First-principles data

DFT (r2SCAN) run on HfCu2Bi2O4S2 (space group I4/mmm) finished: quadrupole coupling size (S) = 3.66 MHz, highest NQR line (S) = 1.83 MHz
DFT (r2SCAN) run on Zn2NCl (space group Pna2_1) finished: quadrupole coupling size (Cl) = 8.95 MHz, highest NQR line (Cl) = 5.13 MHz